Calculated properties

Cl/Ni(100) (single adatom)
functional: RPBE
remark: the same calculation in r2SCAN+rVV10 missed its lab check on barriers
Ed (hopping, easiest direction): 0.122 eV

zinc-blende SiGe, P-F pair (P_Ge–F_i), an ordered alloy, charge 0, C3v symmetry, local vibrational mode: the highest of 5, mainly a stretch of Si-F
functional: r2SCAN
fraction of the mode's kinetic energy localized on the defect's F atom: 0.62
kinetic energy fraction of the mode localized on a Si neighbor at 1.76 Å from the defect F: 0.27
vibration angle of the defect's F atom from a ⟨111⟩ direction: 0 degrees

Ti transport along the coincidence interface of Ir(111) with SiO2(0001) (α-quartz, O-terminated), commensurate 13:4 interface supercell, rotated 13.9°, SiO2 strained -0.4%/-0.4%
functional: PBEsol
remark: the same calculation in r2SCAN missed its lab check; an idealized interface
ΔE_sub of Ti relative to the most stable Ti state there: 0.66 eV
energy of the Ti_Ir–V_Ir pair relative to the most stable Ti state there: 0.85 eV
energy of the Ti interstitial/interstitialcy relative to the lowest-energy Ti configuration there: 0.00 eV

2H-MoS2:Sb (P63/mmc, [Sb] = 3.7×10²⁰ cm⁻³, 1% of S sites), layered crystal in bulk form, neutral dopant superlattice, r2SCAN+rVV10 cell parameters of the undoped host, SOC excluded
functional: r2SCAN on r2SCAN+rVV10 geometries
remark: the same calculation in HSE06 missed its lab check
optical mass m_opt of the pristine host in the rigid-band approximation (RBA) at equivalent hole doping: 0.785 m_0
unscreened plasma energy of the undoped host in the rigid-band approximation at the same hole concentration: 0.805 eV

PtAl (P2_13, cubic), free-standing 0.73 nm thick (100) film, thickness 6 atomic layers, each face terminated by Al and Pt and cut 0.92 Å above the subsurface Al/Pt layer, ordered Cl adatoms on the top face only, areal density 4.2 nm⁻²
functional: r2SCAN
remark: this method missed its lab check on elements' work functions
average work function of the top and bottom surfaces: 5.15 eV

α-cristobalite SiO2(101) with 4.9 single silanols per nm², reaction O-W(NtBu)2(NMe2)* + NH2 → O-W(NtBu)2(NMeCH2)* + NH3 (hydrogen abstraction by a radical; following O-H* + W(NtBu)2(NMe2)2 → O-W(NtBu)2(NMe2)* + HNMe2; the grafted W is bonded to one O of the surface), 1.63 nm² cell
functional: transition-state theory on RPBE//r2SCAN+rVV10
remark: not checked against measurements; depends by tenths of an eV on whether the radical is hydrogen-bonded; depends on whether the radical takes a hydrogen bond
log10 of the number of barrier crossings per second per free site from the gas at 1 Torr and 100 °C: 3.5
log10 of the number of barrier crossings per second per free site from the gas at 1 Torr and 200 °C: 3.6
log10 of the number of barrier crossings per second per free site from the gas at 1 Torr and 300 °C: 3.6
log10 of the number of barrier crossings per second per free site from the gas at 1 Torr and 400 °C: 3.7

zinc-blende boron nitride, O-Si pair (O_N–Si_B), charge +1, spin 1/2, about Cs symmetry, nucleus: B with 3 N at 1.51 to 1.56 Å, with the most spin
functional: r2SCAN on HSE06 geometries
remark: this charge is never the stable one
CQ(¹¹B): 1.19 MHz
net unpaired spin inside the atomic Voronoi polyhedron: 0.366 electrons

amorphous oxide with a metal composition of In:Ga:Zn = 1:2:1, O atom (neighbours Zn at 1.96 Å (which has 4 O), Ga at 1.97 Å (5 O), Ga at 1.97 Å (5 O); 2.56 Å from the defect) at an O vacancy holding one H (charge +1; as H on metal; the missing O was bonded to 1 In and 2 Zn; nearest metals Zn at 1.9 Å, In at 1.9 Å, Zn at 1.9 Å, Ga at 3.5 Å and Ga at 3.7 Å)
functional: r2SCAN
remark: not checked against measurements; a learned potential made the glass; includes a lasting rearrangement of the glass; without the cell's charged background, about 0.2 eV higher per unit of positive charge; with the core hole its sign may differ
initial-state chemical shift of the O 1s binding energy from its mean in the defect-free film: 0.07 eV
ΔEB(O 1s, initial state) with respect to the same site in the defect-free cell: 0.46 eV

ZnTe (F-43m), Bi on Zn's site, with the pure elements as reservoirs
functional: rev-vdW-DF2 with HSE06 band edges
remark: not checked against measurements
energy of defect formation with the Fermi level at the gap centre: 2.20 eV
preferred defect charge q with the electron chemical potential at mid-gap: 1 e

tetraboron carbide (Cm, monoclinic), interstitial Ag (Ag_i)
functional: r2SCAN with HSE06 band edges
remark: a lower state may be missing; the guest may have taken a host atom's site
q_min (lowest stable charge state): -3 e

corundum (aluminium oxide), C-Si pair (C_Al–Si_Al), charge -1, spin 1/2, about C1 symmetry, nucleus: Si with 3 O at 1.61 to 1.63 Å and 1 C at 1.79 Å, part of the defect, 1.79 Å from the atom with the most spin
functional: HSE06
net unpaired spin inside the atomic Voronoi polyhedron: 0.005 electrons
Ns↑ − Ns↓ in the atom's PAW sphere: -0.001 electrons
d-orbital spin population in the atom's PAW sphere: 0.004 electrons

EtOH adsorbed on Si(111), with one F on each top Si atom, molecular adsorbate, areal density 0.87 nm⁻²
functional: r2SCAN+rVV10
remark: an idealized termination
d_min(H···F) for O-H···F hydrogen bonds donated by the adsorbate: 1.87 angstrom
largest-magnitude change in C-O bond length on adsorption (signed): 0.017 angstrom